Simulation summary

rhombohedral SrHfNi2Sb2 (R3m), -2% uniaxial strain along [1-100] by GGA-PBEsol -> lattice parameter a 4.262 angstrom, unit-cell edge length c 24.09 angstrom, density 8.148 g cm⁻³, mean NN distance 2.577 angstrom, minimum first-shell distance around Ni 2.387 angstrom, maximum first-shell bond length around nickel 2.656 angstrom